Formula; Symmetry; System; Method; Remark; Result
Bi2Sb2Te5Se; P1, No. 1; neutral vacancy on the Sb sublattice (site 2 of 2), 30 atoms per supercell; DFT-PBE; -; "computed maximum gap around the Fermi energy 0.441 eV; computed E_gap (HOMO-LUMO) 0.000 eV"
CoNiSbI; P3m1; (11-20) surface, 3.9 Å film; DFT-PBE; -; electronic density of states near the Fermi level (within about 0.2 eV) 0.994 states/eV per atom
Tl3AsSe3; R3m; (11-20) surface, 14.6 Å film; DFT-PBEsol; -; E_surf 0.26 J m⁻²
dyscrasite (Ag3Sb); Pmm2, No. 25; Mg-on-Ag substitution (site 3 of 3), 1/24 substitution; DFT (LDA); doubtful: the k-mesh, or the interpolation on it, may be too coarse; "a-axis length 3.217 angstrom; b-axis length 4.599 angstrom; unit-cell parameter c 4.969 angstrom"
rock-salt LiCl; Fm-3m; (110) surface, 10.7 Å film; DFT (r2SCAN); -; electron affinity (EA) 1.09 eV
BNbO4; I41/amd, No. 141; neutral vacancy on the Nb sublattice, 36 atoms per supercell; DFT (r2SCAN); doubtful: the moment doesn't fit the electron count, so bands are partly filled on this k-mesh; "total spin magnetic moment of the cell 2.419 μB; maximum local spin moment 0.429 μB"
Si2GeC; P-4m2, No. 115; -; DFT-PBE; -; atomic volume 15.3 Å³ per atom
HfVSi4; Amm2, No. 38; (010) facet, 7.1 Å thick film; WC; -; vacuum work function 4.60 eV